Computed values

Task: estimate the r2SCAN + SOC result for KNaTiBr6 in P312.
Answer: spin-splitting energy ΔE (VB) 33 meV and SOC-induced conduction-band spin splitting 0.00 meV

Q: What does r2SCAN + SOC give for Pb2YPaS6 in R3?
A: The spin-splitting energy ΔE (VB) is 30 meV and the SOC-induced conduction-band spin splitting is 84 meV.

Q: What does r2SCAN + SOC give for TlTiSbO6 in P312?
A: The spin-splitting energy ΔE (VB) is 0.00 meV and the SOC-induced conduction-band spin splitting is 0.00 meV.

Q: What does r2SCAN + SOC give for KAlSnS4 in I-4?
A: The spin-splitting energy ΔE (VB) is 0.00 meV and the SOC-induced conduction-band spin splitting is 0.00 meV.

Q: What does r2SCAN + SOC give for LiBr·2H2O in P21/c?
A: The spin-splitting energy ΔE (VB) is 0.00 meV, the valence-band spin-splitting constant is 0.00 eV Å, the SOC-induced conduction-band spin splitting is 0.00 meV and the spin-splitting coefficient α_CB is 0.00 eV Å.

Q: What does r2SCAN + SOC give for Na3TcN3 in P21/c?
A: The spin-splitting energy ΔE (VB) is 0.00 meV, the valence-band spin-splitting constant is 0.00 eV Å, the SOC-induced conduction-band spin splitting is 0.00 meV and the spin-splitting coefficient α_CB is 0.00 eV Å.

Task: estimate the r2SCAN + SOC result for LaGaF in R-3m.
Answer: spin-splitting energy ΔE (VB) 0.00 meV, valence-band spin-splitting constant 0.00 eV Å, SOC-induced conduction-band spin splitting 0.00 meV and spin-splitting coefficient α_CB 0.00 eV Å

Q: What does r2SCAN + SOC give for K2USn2S6 in C2/m?
A: The spin-splitting energy ΔE (VB) is 0.00 meV, the valence-band spin-splitting constant is 0.00 eV Å, the SOC-induced conduction-band spin splitting is 0.00 meV and the spin-splitting coefficient α_CB is 0.00 eV Å.

Task: estimate the r2SCAN + SOC result for C8H8I2 in P21/c.
Answer: spin-splitting energy ΔE (VB) 0.00 meV, valence-band spin-splitting constant 0.00 eV Å, SOC-induced conduction-band spin splitting 0.00 meV and spin-splitting coefficient α_CB 0.00 eV Å

Task: estimate the r2SCAN + SOC result for AgTcO4Br in C2/m.
Answer: spin-splitting energy ΔE (VB) 0.00 meV, valence-band spin-splitting constant 0.00 eV Å, SOC-induced conduction-band spin splitting 0.00 meV and spin-splitting coefficient α_CB 0.00 eV Å

Q: What does r2SCAN + SOC give for La2O2(O2) in C2/m?
A: The spin-splitting energy ΔE (VB) is 0.00 meV, the valence-band spin-splitting constant is 0.00 eV Å, the SOC-induced conduction-band spin splitting is 0.00 meV and the spin-splitting coefficient α_CB is 0.00 eV Å.

Task: estimate the r2SCAN + SOC result for BaSiTe3 in P-1.
Answer: spin-splitting energy ΔE (VB) 0.00 meV, valence-band spin-splitting constant 0.00 eV Å, SOC-induced conduction-band spin splitting 0.00 meV and spin-splitting coefficient α_CB 0.00 eV Å

Task: estimate the r2SCAN + SOC result for Li8Sb2Te in Immm.
Answer: spin-splitting energy ΔE (VB) 0.00 meV, valence-band spin-splitting constant 0.00 eV Å, SOC-induced conduction-band spin splitting 0.00 meV and spin-splitting coefficient α_CB 0.00 eV Å

Task: estimate the r2SCAN + SOC result for Li2CrPoO6 in R3.
Answer: spin-splitting energy ΔE (VB) 33 meV and SOC-induced conduction-band spin splitting 94 meV

Q: What does r2SCAN + SOC give for BaAl2Br8 in P2/c?
A: The spin-splitting energy ΔE (VB) is 0.00 meV, the valence-band spin-splitting constant is 0.00 eV Å, the SOC-induced conduction-band spin splitting is 0.00 meV and the spin-splitting coefficient α_CB is 0.00 eV Å.

Q: What does r2SCAN + SOC give for CsRbSeS in P3m1?
A: The spin-splitting energy ΔE (VB) is 16 meV, the valence-band spin-splitting constant is 0.12 eV Å and the SOC-induced conduction-band spin splitting is 0.00 meV.